Computed values

formula, space group, system, method, remark, result
monoclinic HfO2, P21/c, "C on O's site next to Sc on Hf's site, charge +1, spin 1, on the O site with 3 Hf at a mean 2.08 Å, about C1 symmetry, nucleus: O with 1 C at 1.32 Å, 1 Sc at 2.19 Å and 2 Hf at 2.32 to 2.76 Å, 1.32 Å from the atom with the most spin", DD-PBE0 on HSE06 geometries, the ground state is unsure, ¹⁷O isotropic hyperfine coupling constant -13.1 MHz; anisotropic ¹⁷O hyperfine coupling constant b (A∥ = a + 2b) 11.3 MHz; ¹⁷O quadrupole coupling constant -6.17 MHz; atomic spin population (Voronoi partitioning) 0.269 electrons
"α-AlF₃(01-12), six-coordinated site", -, "reaction Al* + F* + H2O(g) → Al(OH)* + HF(g) at a top Al atom (originally bonded to 6 F), periodic surface cell, 1.92 nm² in area", HSE06-D3(BJ)//r2SCAN+rVV10, not checked against measurements, ligand-uptake reaction energy 0.06 eV
O-precovered Ir(211) (9.1 O per nm²) with adsorbed H₂O, -, slab area 1.09 × 10⁻¹⁴ cm² per cell, RPBE//rev-vdW-DF2, the same calculation in rev-vdW-DF2 missed its lab check on clean surfaces; the layer has a lower arrangement that the search missed; the search may have missed a lower arrangement of the layer, adsorbate binding energy (negative = attractive) -0.30 eV; adsorption energy difference from the bare surface (positive if weaker) -0.01 eV
the third transition state in the aqueous oxidation of the Ge-Ge bond of GeH(GeH3)(OH)-GeH3 (a cluster model of germanium) by H2O2 with HCl, -, "3 further explicit waters, etchant at 1 mol/L, its parts already together, multistep oxidation; at this point: 2 Ge-O bonds form, Ge-Ge breaks, O-O breaks and H transfer", B3LYP-D4/C-PCM, -, "r(Ge–Ge_leaving) 2.532 angstrom; imag. freq. (abs. value) 494 1/cm; length of the forming Ge–O bond 3.106 angstrom; ∠(forming bond, bond to LG) 98 °"
sapphire (Al₂O₃), -, "interstitial Ir (Irᵢ), charge 0, spin 1/2, about C1 symmetry, nucleus: Ir with 5 O at 2.01 to 2.48 Å and 1 Al at 2.18 Å, part of the defect and with the most spin", r2SCAN on HSE06 geometries, this charge is never the stable one, atomic spin population (Voronoi partitioning) 0.745 electrons
zinc-blende CdTe, F-43m, "Na on Cd's site next to interstitial H, charge 0, C3v symmetry, local vibrational mode: the 3rd highest of 4, 2-fold degenerate", r²SCAN, -, fractional contribution of the defect's sodium atom to the kinetic energy of the mode 0.75; mode KE fraction on one Te at 3.00 Å from defect Na (max. of 3 values) 0.05; 2nd highest kinetic energy distribution (KED) fraction among the 3 tellurium atoms 3.00 Å from the defect's sodium 0.05; fraction of the mode's kinetic energy on a Te atom 3.00 Å from the defect's Na atom (3rd largest fraction among 3 such atoms) 0.05; mode KE fraction on one Cd at 3.23 Å from defect Na (max. of 3 values) 0.03; 2nd highest kinetic energy distribution (KED) fraction among the 3 cadmium atoms 3.23 Å from the defect's sodium 0.03
substitutional Cl on Cu sites at the (112)[1-10] symmetric tilt grain boundary of θ-phase CuAl₂, -, "solute at the Cu site with the most free volume, 1 atom per 0.83 nm²", r²SCAN, not checked against measurements; the solute relaxes over 1 Å off that site, "segregation energy from its most stable form, off the lattice sites beside an empty Cu site, in bulk CuAl2 (negative if bound) -1.18 eV"
Rh, Fm-3m, "cleavage fracture along a (111) sheet of O_i defects, 4.0 O atoms/nm² (1 per 4 primitive surface cells), charge-neutral supercell, cleaved between atomic layers 2.19 Å apart", r²SCAN, r2SCAN probably overstates the clean faces' magnetism, largest magnetic moment on any atom after rigid separation by 1.4 Å 0.60 Bohr magnetons; largest magnetic moment on any atom after rigid separation by 2.2 Å 0.65 Bohr magnetons; largest magnetic moment on any atom after complete rigid separation 0.66 Bohr magnetons